Calculated properties

1. Ga2Ti2O7 (P21/c), (010) surface, 14.7 Å film: MACE-MPA-0 (machine-learned potential) E_surf 0.8 J/m2
2. InGa3TeSe3 (Cm): PBEsol+D3(BJ) (remark: doubtful: it includes the strain energy of another functional's geometry) ΔH_f -0.4 eV atom⁻¹
3. RbLiTeCl6 (P312), neutral Li interstitial, 27-atom cell: r2SCAN total spin moment m_s of the cell 1 Bohr magnetons, largest atomic spin magnetic moment 0.140 Bohr magnetons
4. BaNi3 (P63/mmc), Y substituting for Ba, 1 in 8: PBEsol energy of substitution -0.4 eV